compound, symmetry, functional, remark, energy of formation [eV/atom]
Hf2NbTi2C5, Imm2, SCAN, doubtful: it includes the strain energy of another functional's geometry, -0.97
BaCdAs2O7, P-1, PBE, doubtful: it includes the strain energy of another functional's geometry, -1.62
LiMg2, R32, PET-MAD-S 1.6 (machine-learned potential), -, -0.03
AgSbO3, P4/mbm, LDA, -, -1.02
ordered Cs0.5Rb0.5H2PO4, Pm, MACE-MPA-0 (machine-learned potential), -, -2.01
InGaNAs, Pm, SevenNet-l3i5 (machine-learned potential), -, -0.01
TiNiCd, P-62m, WC, doubtful: it includes the strain energy of another functional's geometry, -0.10
ordered Cs0.5Rb0.5AgF3, I422, MS2, doubtful: it includes the strain energy of another functional's geometry, -1.78